Simulation summary

- ScAlSe2Br2 (space group P-3m1), element: Se: r²SCAN, with a core hole average Se 3d5/2 core-electron binding energy (CEBE) in the core-hole approach 53.43 eV, span of 3d5/2 XPS binding energies over all selenium sites 2.51 eV